{"compound": "witherite (BaCO3)", "space_group": "Pnma", "method": "r2SCAN+rVV10", "net magnetic moment μ [Bohr magnetons per atom]": 0.00}
{"compound": "tetragonal U2RhHg2", "space_group": "I4/mmm", "method": "r²SCAN", "net magnetic moment μ [Bohr magnetons per atom]": 0.00}
{"compound": "TlGa(BO3)2", "space_group": "R-3", "method": "r2SCAN+rVV10", "net magnetic moment μ [Bohr magnetons per atom]": 0.00}
{"compound": "hexagonal PaIr3B2", "space_group": "P6/mmm", "method": "LDA", "net magnetic moment μ [Bohr magnetons per atom]": 0.00}
{"compound": "1T'-MoTe2", "method": "r2SCAN+rVV10", "net magnetic moment μ [Bohr magnetons per atom]": 0.00}
{"compound": "orthorhombic Ac2Pt", "space_group": "Pnma", "method": "r²SCAN", "net magnetic moment μ [Bohr magnetons per atom]": 0.00}
{"compound": "rhombohedral RbPbF3", "space_group": "R3c", "method": "LDA", "net magnetic moment μ [Bohr magnetons per atom]": 0.00}
{"compound": "tetragonal NpPd2As2", "space_group": "I4/mmm", "method": "r²SCAN", "net magnetic moment μ [Bohr magnetons per atom]": 0.00}
{"compound": "orthorhombic RbVB2O6", "space_group": "Pmn2_1", "method": "r²SCAN", "net magnetic moment μ [Bohr magnetons per atom]": 0.00}
{"compound": "orthorhombic CaMg2F6", "space_group": "Pnma", "method": "r²SCAN", "net magnetic moment μ [Bohr magnetons per atom]": 0.00}
{"compound": "rock-salt CaO", "space_group": "Fm-3m", "method": "r²SCAN", "net magnetic moment μ [Bohr magnetons per atom]": 0.00}
{"compound": "gamma-VH2", "space_group": "Fm-3m", "method": "r2SCAN+rVV10", "net magnetic moment μ [Bohr magnetons per atom]": 0.00}
{"compound": "orthorhombic Na2PdAs2", "space_group": "Cmcm", "method": "r²SCAN", "net magnetic moment μ [Bohr magnetons per atom]": 0.00}
{"compound": "monoclinic Pb2Ti7SnO20", "space_group": "P2/c", "method": "r2SCAN+rVV10", "net magnetic moment μ [Bohr magnetons per atom]": 0.00}
{"compound": "KBaBN2", "space_group": "Cmcm", "method": "r²SCAN", "net magnetic moment μ [Bohr magnetons per atom]": 0.00}
{"compound": "rhombohedral CsSmS2", "space_group": "R-3m", "method": "r2SCAN+rVV10", "remark": "4f moments left out", "net magnetic moment μ [Bohr magnetons per atom]": 0.00}
{"compound": "tetragonal LiScO2", "space_group": "I4_1/amd", "method": "BEEF-vdW", "net magnetic moment μ [Bohr magnetons per atom]": 0.00}
{"compound": "hexagonal ThIr3Sn2", "space_group": "P6/mmm", "method": "r2SCAN+rVV10", "net magnetic moment μ [Bohr magnetons per atom]": 0.00}
{"compound": "rhombohedral Ba2PCl", "space_group": "R-3m", "method": "r2SCAN+rVV10", "net magnetic moment μ [Bohr magnetons per atom]": 0.00}
{"compound": "orthorhombic ScIrBi", "space_group": "Cmcm", "method": "r2SCAN+rVV10", "net magnetic moment μ [Bohr magnetons per atom]": 0.00}
{"compound": "trigonal La2O2Se", "space_group": "P-3m1", "method": "r²SCAN", "net magnetic moment μ [Bohr magnetons per atom]": 0.00}
{"compound": "Au5Sn", "space_group": "R32", "method": "PBE", "net magnetic moment μ [Bohr magnetons per atom]": 0.00}
{"compound": "Pb5Sn4Te10", "space_group": "C2/m", "method": "r²SCAN", "net magnetic moment μ [Bohr magnetons per atom]": 0.00}
{"compound": "NaCuNb2S4", "space_group": "R-3m", "method": "BEEF-vdW", "net magnetic moment μ [Bohr magnetons per atom]": 0.00}